DFT results

DFT (PBEsol) gives CoNiPt2Si4 (space group Pm) (under +4.5% shear between [001] and [010]) a mean distance to the closest neighbouring atom of 2.300 angstrom, a minimum first-shell coordination distance d_min of Pt of 2.368 angstrom and a distance from platinum to the furthest atom in its first coordination sphere of 2.873 angstrom.